Computed values

1. N3Zr4 [R3m], biaxial ε∥ = +1.6%, (0001) plane: PBEsol energy relative to the unstrained cell 8.119 meV/atom, mean in-plane stress, positive in tension 5.915 GPa
2. Cl5NiRb2 [I4mm]: r2SCAN volume 29.5 Å³/atom
3. CaCl6Sr2 [Immm]: LDA (remark: doubtful: it includes the strain energy of another functional's geometry) energy of formation -2.69 eV/atom
4. La3Cu2Sn4 [C2/m], +2% biaxial strain in the (100) plane: vdW-DF3-opt1 density of states within about 0.2 eV of the Fermi level 0.446 states/eV per atom
5. URhGa5 [P4/mmm], +1.6% uniaxial strain along [100]: r2SCAN (remark: without LO-TO splitting) top optical phonon 254 cm-1
6. C2F2O4Xe [C2/m]: r²SCAN+D3(BJ) (remark: without LO-TO splitting) top optical phonon 2382 cm-1
7. MoNbW [Cmme], under an applied pressure of 16 GPa: LDA density of states within about 0.2 eV of the Fermi level 0.488 states/eV per atom
8. Cd4S3Se [Pm], applied [100]–[001] shear of +4.5%: Stillinger-Weber (force field) energy relative to the unstrained cell 6.003 meV/atom, shear stress 1.646 GPa
9. Co3Ta [P63/mmc]: SevenNet-0 (machine-learned potential) bulk modulus 215 GPa
10. Al4In2N5P [P3m1]: WC density of states within about 0.4 eV of the Fermi level 0.048 states/eV per atom
11. Ge5MgSe4Te2 [Pmm2]: LDA density of states within about 0.4 eV of the Fermi level 0.334 states/eV per atom
12. CoNi [Pnma]: HSE06 (remark: doubtful: the cell isn't fully relaxed) volume 11.8 Å³/atom